{"compound": "ruthenium (0001) surface with an ordered (2×2) oxygen adlayer in hcp hollows at 1/4 monolayer coverage", "system": "reaction [C4H9S]* + Ru(EtCp)2 → EtCp* + [C4H9S]Ru(EtCp) (Ru(EtCp)2 = bis(ethylcyclopentadienyl)ruthenium) at a full inhibitor layer of butanethiol (bound by BuSH → C4H9S* + ½ H2; 5.7 per nm²), lateral cell area 1.76 nm², under 10 Pa of gas", "method": "transition-state theory on rev-vdW-DF2//r²SCAN+rVV10", "remark": "not checked against measurements; a surface atom is drawn up, over an unknown barrier; from a constrained structure, not a true saddle; with estimated vibrations", "log10 of the forward rate constant from the adsorbed state (s⁻¹) at 250 °C": -63.5}
{"compound": "bare Cu(111) surface", "system": "reaction C4H9S* + H2O → Et2S + OH* at a full inhibitor layer of diethyl sulfide (bound by Et2S → C4H9S* + ½ H2; 2.7 per nm²), lateral cell area: 1.48 nm²", "method": "r²SCAN+rVV10", "Bader charge of the reacting C atom at the transition state [e]": -0.36, "Bader charge of the reacting S atom at the transition state [e]": -0.07, "Bader charge of the reacting O atom at the transition state [e]": -1.18, "Bader charge of the reacting H atom at the transition state [e]": 0.51}